DFT results

When Ca3Fe3SbSi2O14 in No. 150 is calculated with r2SCAN+U (remark: the magnetic order is undecided), the largest atomic magnetic moment is 3.84 μ_B, the volume magnetization μ0M is 0.20 T and the min(E_non-FM) − EFM is -18 meV per magnetic atom.
We ran r2SCAN on CoSn3 in No. 64 and found that its largest atomic magnetic moment is 1.02 μ_B, its volume magnetization μ0M is 0.00 T, its absolute spin polarisation at the Fermi level is 0.00 % and its min(E_non-FM) − EFM is -30 meV per magnetic atom.
In the lab, Co2NbSn (Fm-3m) shows a saturation moment per atom of 0.13 μB (L2_1). When Co2NbSn in Fm-3m is calculated with r2SCAN, the largest atomic magnetic moment is 1.45 μ_B, the volume magnetization μ0M is 0.60 T, the absolute spin polarisation at the Fermi level is 93 % and the min(E_non-FM) − EFM is 85 meV per magnetic atom.
When CoFe4Se4 in No. 87 is calculated with r2SCAN, the largest atomic magnetic moment is 3.10 μ_B, the volume magnetization μ0M is 0.00 T, the absolute spin polarisation at the Fermi level is 0.00 % and the min(E_non-FM) − EFM is -27 meV per magnetic atom.
We ran r2SCAN+U+rVV10 on Lu2Cu2O5 in No. 33 and found that its largest atomic magnetic moment is 0.67 μ_B, its volume magnetization μ0M is 0.00 T and its min(E_non-FM) − EFM is -1 meV per magnetic atom.
We ran r2SCAN on BaCu4O4 in No. 125 (remark: the magnetic order is undecided) and found that its largest atomic magnetic moment is 0.37 μ_B, its volume magnetization μ0M is 0.18 T, its absolute spin polarisation at the Fermi level is 95 % and its min(E_non-FM) − EFM is 0.0 meV per magnetic atom.
We ran r2SCAN on EuCdZn6Ni8(CN)32 in No. 82 (remark: the magnetic order is undecided) and found that its largest atomic magnetic moment is 6.63 μ_B, its volume magnetization μ0M is 0.05 T and its min(E_non-FM) − EFM is 0.0 meV per magnetic atom.
When Ba23Sr6CuO30 in No. 1 is calculated with r2SCAN (remark: the magnetic order is undecided), the largest atomic magnetic moment is 0.56 μ_B, the volume magnetization μ0M is 0.01 T and the min(E_non-FM) − EFM is 0.0 meV per magnetic atom.